ZB InAs / BEEF-vdW / TO phonon at Γ: 196 cm⁻¹; vs measured: zone-centre TO phonon = 6.57 THz (cubic)
rock-salt BaSe (Fm$\bar{3}$m) / HSEsol / TO phonon at Γ: 110 cm⁻¹; vs measured: zone-centre TO phonon = 100 cm⁻¹
trigonal BiTeI (P3m1) / HSEsol (remark: the highest polar mode's) / TO phonon at Γ: 156 cm⁻¹
α-KHF2 (I4/mcm) / B3LYP (remark: the highest polar mode's) / TO phonon at Γ: 1343 cm⁻¹
B1 KBr / PET-OMat, harmonic, on a structure that the potential relaxed and DFT didn't / TO phonon at Γ: 99.6 cm⁻¹; vs measured: zone-centre TO phonon = 116 cm⁻¹ (single crystal)
perovskite KMgF3 (Pm-3m) / RPBE (remark: the highest polar mode's) / TO phonon at Γ: 370 cm⁻¹
carobbiite (KF) / rev-vdW-DF2 / TO phonon at Γ: 189 cm⁻¹; vs measured: zone-centre TO phonon = 191 cm⁻¹ (300 K, absorption spectra)
wittichenite BiCu$_3$S$_3$ / DFT (PBE) (remark: the highest polar mode's) / TO phonon at Γ: 327 cm⁻¹